Calculated properties

At the r2SCAN level, a (10$\bar{1}$0)-oriented surface of Rb$_2$LiRhBr$_6$ (space group P$\bar{3}$m1) (film 6.3 angstroms in thickness) shows an EA of 3.71 eV.